Calculated properties

Q: What does r2SCAN give for Ag3As2CsRb2 in R-3m, rhombohedral?
A: The formation energy per atom is -0.5 eV per atom.

Q: What does PET-MAD-S 1.6 (machine-learned potential) give for Hf7Mo6Ti in Pm, monoclinic?
A: The formation energy per atom is 0.0 eV per atom.